Computed values

Crystal, Symmetry, Case, Functional, Remark, Result
α-Al2O3, R-3c, "F on O's site next to interstitial H, charge 0, atom: Al with 1 H at 1.73 Å, 5 O at 1.85 to 2.11 Å and 1 F at 2.16 Å, 1.7 Å from the defect", r2SCAN ΔSCF, "such values missed their lab check, which had only other elements", Al 2p XPS chemical shift relative to the defect-free host 0.06 eV; Al 2p initial-state CLS vs. defect-free bulk 0.28 eV; final-state contribution to the Al 2p core-level shift relative to the perfect crystal -0.22 eV
wurtzite AlN, P63mc, "S on N's site, charge +1, atom: Al with 3 N at 1.85 Å and 1 S at 2.26 Å, 2.3 Å from the defect", r2SCAN ΔSCF, "such values missed their lab check, which had only other elements", Al 2p XPS chemical shift relative to the defect-free host 0.71 eV; Al 2p initial-state CLS vs. defect-free bulk 0.80 eV; final-state contribution to the Al 2p core-level shift relative to the perfect crystal -0.09 eV
amorphous Al2O3 on amorphous SiO2, -, Al atom (bonded to 4 O at 1.71 to 1.81 Å; 3.6 Å from the defect's centre; 0.3 Å into the amorphous Al2O3 from the interface) at interstitial H (charge -1; 1.5 Å into the amorphous Al2O3 from the interface) in a stack, PBEsol ΔSCF on HSE06 geometries, atoms' shifts narrowly missed their lab check; one small model of the interface; the frozen core made Al's shifts 12% off in test molecules, "EB(Al 2p, with defect) − EB(Al 2p, same atom without defect) -0.72 eV; initial-state part of the defect-induced Al 2p BE shift (same atom, with vs. without the defect) -0.70 eV; final-state (screening) contribution to the Al 2p binding energy shift relative to the same atom in the defect-free structure -0.02 eV"